Simulation summary

compound, space group, case, functional, remark, E_form [eV atom⁻¹]
InGaS2Se, "Cmc21, No. 36", "free-standing 2D crystal, layer count 1", SCAN+rVV10, doubtful: it includes the strain energy of another functional's geometry, -0.71
Mg6Cd2Zn4Te3S9, "Pm, No. 6", -, MACE-MPA-0 (machine-learned potential), -, -0.90
SrCaZnP2, Cmc21, -, r²SCAN, -, -1.16
Rh4Cu3NiAl4, "Amm2, No. 38", -, r²SCAN, -, -0.31
Zr3Pt2NiAl3, P-62m, -, LDA, doubtful: it includes the strain energy of another functional's geometry, -0.93
HgZnSe2, Pna21, -, MACE-MPA-0 (machine-learned potential), -, -0.46
Hf4InGaN2, P-6m2, -, r²SCAN, -, -1.18
MgTiAu4, "P4/mmm, No. 123", -, r2SCAN+SOC, doubtful: it includes the strain energy of another functional's geometry, -0.48
TaV5W4, "P4/mmm, No. 123", -, HSE06, doubtful: it includes the strain energy of another functional's geometry, -0.07
Pt2CuIn4, "R-3m, No. 166", -, HSE06, doubtful: it includes the strain energy of another functional's geometry, -0.43
InAl4AsSb4, R3m, -, HSE06, -, -0.30
Mn2Cr3AlSe8, "R-3m, No. 166", -, MACE-MPA-0 (machine-learned potential), -, -0.59
NaLi2Sc6Nb3N12, "Fmm2, No. 42", -, MACE-MPA-0 (machine-learned potential), -, -1.42
Cu2ZrS3, "C2/m, No. 12", -, PET-OMAD-S (machine-learned potential), -, -0.93
Nb3W2Mo2, "R-3m, No. 166", -, optPBE-vdW, doubtful: it includes the strain energy of another functional's geometry, -0.09
Ba2ScPd4Sb3, "P-4m2, No. 115", -, PET-OMAD-S (machine-learned potential), -, -0.84
Mo4S6TeSe, P1, -, rev-vdW-DF2, -, -0.88
SrCo2Ga2, "I4/mmm, No. 139", -, LDA, doubtful: it includes the strain energy of another functional's geometry, -0.24
Mg3Rh3In, "R-3m, No. 166", -, GGA-PBEsol, -, -0.43
TiIr2RhAl4, R-3m, -, r²SCAN, not the ground state, -0.91
PtCu4Ga, "P-3m1, No. 164", -, AM05, doubtful: it includes the strain energy of another functional's geometry, -0.14
K2MnH6, Fm-3m, -, GGA-PBEsol, -, -0.11
Zr3Se4, "C2/m, No. 12", -, r2SCAN+SOC, doubtful: it includes the strain energy of another functional's geometry, -1.53
Ba2UMnS5O, "I4mm, No. 107", -, GGA-PBEsol, -, -1.74